rubidium gold iodide Rb5AuI4 (space group I4/mmm)
functional: TASK
remark: doubtful
hole effective mass m_h* harmonically averaged over directions: 2.999 mₑ

sodium lithium barium phosphide Na2Li2BaP2 (space group R-3m)
functional: AK13
remark: doubtful
hole effective mass m_h* harmonically averaged over directions: 0.876 mₑ

magnesium cadmium zinc telluride Mg2CdZn2Te5 (space group Imm2)
functional: DFT (r2SCAN)
hole effective mass m_h* harmonically averaged over directions: 0.346 mₑ

indium aluminum selenide InAlSe3 (space group R3c)
functional: HLE17
hole effective mass m_h* harmonically averaged over directions: 0.667 mₑ

CsHBrI (space group Pm)
functional: PBEsol+D3(BJ)
remark: doubtful
hole effective mass m_h* harmonically averaged over directions: 1.302 mₑ

Sn2TeSe2S4 (space group C2)
functional: HSE06+D3(BJ)
hole effective mass m_h* harmonically averaged over directions: 0.556 mₑ
G_Hill: 22.06 GPa
isotropic Young's modulus in the Voigt–Reuss–Hill (VRH) scheme: 55.58 GPa
maximum zone-centre vibrational frequency of the computational cell: 328.7 cm⁻¹
ΔH_mix relative to Sn2TeS6 (P-31m) and Sn2TeSe6 (P-31m): 3.863 meV per atom
isotropic Poisson ratio (VRH): 0.260

cesium rubidium lithium selenide CsRbLi2Se2 (space group P4mm)
functional: DFT-PBEsol
hole effective mass m_h* harmonically averaged over directions: 0.875 mₑ
G_Hill: 12.72 GPa
isotropic Young's modulus in the Voigt–Reuss–Hill (VRH) scheme: 31.75 GPa
elastic constant C11: 43.41 GPa
elastic constant C12: 9.99 GPa

SrCdOTe (space group P6_3mc)
functional: vdW-DF2
hole effective mass m_h* harmonically averaged over directions: 0.292 mₑ
G_Hill: 18.40 GPa
isotropic Young's modulus in the Voigt–Reuss–Hill (VRH) scheme: 47.96 GPa
elastic constant C11: 71.06 GPa
elastic constant C12: 32.25 GPa

NaAsSe3 (space group C2/m)
functional: DFT-PBEsol
hole effective mass m_h* harmonically averaged over directions: 0.232 mₑ
G_Hill: 4.62 GPa
isotropic Young's modulus in the Voigt–Reuss–Hill (VRH) scheme: 13.00 GPa
isotropic Poisson ratio (VRH): 0.407
longitudinal sound velocity v_l (polycrystalline): 2.631 km s⁻¹

Na2TlPS4 (space group I-42m)
functional: hybrid DFT (HSE06)
remark: doubtful
hole effective mass m_h* harmonically averaged over directions: 0.716 mₑ

Na2CrOCl5 (space group Cm)
functional: vdW-DF-cx
remark: doubtful
hole effective mass m_h* harmonically averaged over directions: 5.911 mₑ

Ti2N2S (space group I4/mmm)
functional: r2SCAN+SOC
hole effective mass m_h* harmonically averaged over directions: 0.437 mₑ

sodium mercury bromide Na2HgBr4 (space group Cmmm)
functional: DFT-PBEsol
remark: doubtful
hole effective mass m_h* harmonically averaged over directions: 1.470 mₑ

cesium iridium sulfide CsIrS2 (space group R-3m)
functional: DFT (r2SCAN)
hole effective mass m_h* harmonically averaged over directions: 0.796 mₑ

BeCdSi2As4 (space group I-4)
functional: mBJ
hole effective mass m_h* harmonically averaged over directions: 0.274 mₑ

MgCdZn2Te3S (space group Cm)
functional: DFT (LDA)
hole effective mass m_h* harmonically averaged over directions: 0.225 mₑ
ΔH_mix relative to MgCdZn2S4 (P-42m) and MgCdZn2Te4 (P-42m): 35.48 meV per atom

barium magnesium telluride Ba4MgTe5 (space group I4/mmm)
functional: DFT-PBEsol
hole effective mass m_h* harmonically averaged over directions: 0.435 mₑ
G_Hill: 17.64 GPa
isotropic Young's modulus in the Voigt–Reuss–Hill (VRH) scheme: 44.85 GPa
elastic constant C11: 54.29 GPa
elastic constant C12: 31.43 GPa

BeZnTeSe (space group Pmc2_1)
functional: PBEsol+D3(BJ)
hole effective mass m_h* harmonically averaged over directions: 0.358 mₑ

BeZn4Se4Te (space group Imm2)
functional: DFT-PBEsol
remark: doubtful
hole effective mass m_h* harmonically averaged over directions: 0.274 mₑ

Ag2CdSiSeTe3 (space group Cm)
functional: TASK
remark: doubtful
hole effective mass m_h* harmonically averaged over directions: 0.569 mₑ

RbK4AgO2Te (space group P4/mmm)
functional: DFT-PBEsol
remark: doubtful
hole effective mass m_h* harmonically averaged over directions: 1.945 mₑ

Mg2ZnSSeTe (space group C2)
functional: DFT (r2SCAN)
remark: doubtful
hole effective mass m_h* harmonically averaged over directions: 0.664 mₑ

calcium platinum selenide Ca2PtSe (space group R-3m)
functional: DFT-PBEsol
hole effective mass m_h* harmonically averaged over directions: 0.234 mₑ
G_Hill: 27.50 GPa
isotropic Young's modulus in the Voigt–Reuss–Hill (VRH) scheme: 70.73 GPa
elastic constant C11: 88.20 GPa
elastic constant C12: 31.42 GPa

chromium aluminum chloride CrAlCl6 (space group R-3)
functional: mBJ
remark: doubtful
hole effective mass m_h* harmonically averaged over directions: 4.767 mₑ